Calculations on HfN (100) on a ZnSb (010) substrate with r2SCAN+rVV10 yield a shortest distance across of 2.88 Å and an interface dipole of -2.44 eV. Calculations on ZrSiSe (001) on an Y3TaO7 (010) substrate with r2SCAN+rVV10 yield a shortest distance across of 2.04 Å and an interface dipole of 0.67 eV. Calculations on AuSn (0001) on a Mg2Ge (111) substrate with r2SCAN+rVV10 yield a shortest distance across of 2.49 Å and an interface dipole of 1.46 eV. Calculations on P63mc MoN(10-11) on Cmce BaSiN2(010) with r2SCAN+rVV10 yield a shortest distance across of 2.41 Å and an interface dipole of 3.87 eV.